We ran r²SCAN+SOC on triclinic PdPtTe10 (P-1, #2) and found that its calculated band gap is 0.00 eV.

We ran r²SCAN+D3(BJ)-ATM on Cs2SCl4Br2 (I4/mmm) (remark: doubtful: it includes the strain energy of another functional's geometry) and found that its ΔE_f is -1.26 eV atom⁻¹.

We ran Stillinger-Weber (force field) on rhombohedral Cd3Hg2Te5 (R3m, #160) and found that its Voigt–Reuss–Hill shear modulus is 17.56 GPa, its Young's modulus (Voigt–Reuss–Hill average) is 46.30 GPa, its C11 is 68.16 GPa, its C12 is 30.86 GPa, its C13 is 28.48 GPa and its C33 is 70.38 GPa.

We ran WC on tetragonal RbK2ReO4 (I-4, #82) (at 15 GPa) and found that its cell volume per atom is 14.7 Å³/atom.

When tetragonal CdHg4Se5 (I-4, #82) is calculated with N12, the Voigt–Reuss–Hill shear modulus is 15.26 GPa, the Young's modulus (Voigt–Reuss–Hill average) is 41.25 GPa, the C11 is 62.79 GPa, the C12 is 35.81 GPa, the C13 is 40.86 GPa and the C33 is 57.57 GPa.

We ran PBEsol on tetragonal Ba2Cu2CoO2S2 (I4/mmm, #139) and found that its min. optical phonon freq. at Γ (imag. as negative) is 75.48 cm-1.

We ran mBJ on tetragonal GaAl4As4Sb (I-4m2, #119) and found that its electron effective mass is 0.20 m_0.

We ran r²SCAN0 on layered antiperovskite Na4OI2 and found that its calculated direct band gap is 4.787 eV.

When monoclinic NbHgI4 (C2/m, #12) is calculated with HSE06+D3(BJ), the cell volume per atom is 33.7 Å³/atom.

When orthorhombic NbCuNi6 (Cmmm, #65) (-3% biaxial strain in the (001) plane) is calculated with r2SCAN, the length of lattice vector a is 4.946 Å, the cell length b is 6.793 Å, the lattice constant c is 5.268 Å, the calculated density is 9.543 g/cm^3, the mean distance to the closest neighbouring atom is 2.456 Å and the shortest Nb–neighbor distance in the first coordination shell is 2.473 Å.

We ran N12 on monoclinic Ag2CdSnSTe3 (Cm, #8) and found that its ΔE_f is -0.19 eV atom⁻¹.

We ran r2SCAN on rhombohedral Ni4Ag (R-3m, #166) and found that its magnetic moment is 0.58 μ_B/atom.

When AlGaSe2 (Cm) (on the lattice of AlGaTe2) is calculated with rVV10, the min. optical phonon freq. at Γ (imag. as negative) is 45.90 cm-1.

We ran r2SCAN on tetragonal Rb4SSe (P4/mmm, #123) and found that its electron effective mass is 0.34 m_0.

When rhombohedral InGa3PAs3 (R3m, #160) (+3% uniaxial strain along [1-100], other dimensions held) is calculated with PBEsol, the total energy per atom referenced to zero strain is 7.691 meV per atom and the uniaxial stress σ (positive in tension) is 3.451 GPa.

We ran MACE-MPA-0 (machine-learned potential) on CdSnTeO6 (P312) (remark: without LO-TO splitting) and found that its highest phonon wavenumber at q = 0 (without LO–TO splitting) is 641 cm-1.